Computed values

- adsorbate-free Pt(111), surface Pt atom (bonded to H and 9 Pt; 0.2 Å above the adsorbate-free surface's top heavy atom) beside reacted HCl (split into Cl (on Pt) and H (on Pt)), 0.94 nm⁻² coverage: r²SCAN on r²SCAN+rVV10 geometries (remark: other products may be lower) Bader charge on Pt in the ground state -0.04 e, Bader charge on Pt in the core-hole state, including the charge of the hole -0.03 e